DFT results

SrCa2MoN4 in No. 31, at p = 2 GPa | N12 (remark: doubtful) | electron effective mass m*: 1.45 mₑ
Cu3AgHf2S4Se2 in No. 1 | DFT-LDA | electron effective mass m*: 1.09 mₑ
Sr2ZnPAs in No. 36, at p = 4 GPa | DFT (PBEsol) | electron effective mass m*: 0.30 mₑ
MgAg2HfSe4 in I-4 | BEEF-vdW | electron effective mass m*: 0.41 mₑ